Simulation summary

rocksalt SrO with 1 Sr replaced by Mg in a supercell of 16 formula units, sp. gr. R3m, zero applied stress, pseudo-cubic basis with c ≥ b ≥ a
functional: DFT-PBEsol
remark: not checked against measurements; includes local shifts around the defects
polar displacement parallel to a averaged over strontium sites: 0.025 Å
avg. Sr polar shift ∥ b: 0.025 Å
average polar displacement of Sr along c: 0.025 Å
point-charge polarization with formal ionic charges: 6.6 μC/cm²